With DFT-HSE06, we obtain for the Be_B defect in h-BN in No. 194 (overall spin moment 1 μB when the defect charge is 0, 0 μB when it is -1) (remark: such values missed their lab check) an effective phonon energy ħΩ in charge state 0, along the 0/-1 configuration coordinate of 108 meV, a Franck–Condon shift dFC in charge state -1, from the geometry of charge state 0 of 0.37 eV, a Huang–Rhys S of the final charge state -1 after a vertical transition at the geometry of charge state 0 of 2.5, an effective phonon energy ħΩ in charge state -1, along the 0/-1 configuration coordinate of 134 meV and an emission linewidth at 0 K for electron capture by the 0 charge state of 0.58 eV.

With DFT-r2SCAN, we obtain for the O_i defect in beta-Ga2O3 (overall spin moment 1 μB when the defect charge is +1, 0 μB when it is 0) (remark: such values missed their lab check) an effective phonon energy ħΩ in charge state +1, along the +1/0 configuration coordinate of 27 meV, a Franck–Condon shift dFC in charge state 0, from the geometry of charge state +1 of 1.51 eV, a Huang–Rhys S of the final charge state 0 after a vertical transition at the geometry of charge state +1 of 37, an effective phonon energy ħΩ in charge state 0, along the +1/0 configuration coordinate of 37 meV and an emission linewidth at 0 K for electron capture by the +1 charge state of 0.57 eV.

With HISS, we obtain for the Al_Ti defect in antiferrodistortive SrTiO3 (overall spin moment 1 μB when the defect charge is 0, 0 μB when it is -1) (remark: one charge is never the lowest (negative U); depends on the cell's size; may include a distortion of the host itself; such values missed their lab check) an effective phonon energy ħΩ in charge state 0, along the 0/-1 configuration coordinate of 39 meV, a Franck–Condon shift dFC in charge state -1, from the geometry of charge state 0 of 1.41 eV, a Huang–Rhys S of the final charge state -1 after a vertical transition at the geometry of charge state 0 of 31, an effective phonon energy ħΩ in charge state -1, along the 0/-1 configuration coordinate of 40 meV and an emission linewidth at 0 K for electron capture by the 0 charge state of 0.60 eV.

Calculations on the V_Al defect in AlAs (net spin moment: 2 μB for charge +1, 3 μB for charge 0, metastable defect configuration for charge +1) with DFT-r2SCAN (remark: the same atoms are lower as another defect; may be a broken-symmetry spin state; the spin is unsure; one charge would lose its carrier to a band; such values missed their lab check) yield an effective phonon energy ħΩ in charge state +1, along the +1/0 configuration coordinate of 10 meV, a Franck–Condon shift dFC in charge state 0, from the geometry of charge state +1 of 0.11 eV, a Huang–Rhys S of the final charge state 0 after a vertical transition at the geometry of charge state +1 of 7.6 and an effective phonon energy ħΩ in charge state 0, along the +1/0 configuration coordinate of 12 meV.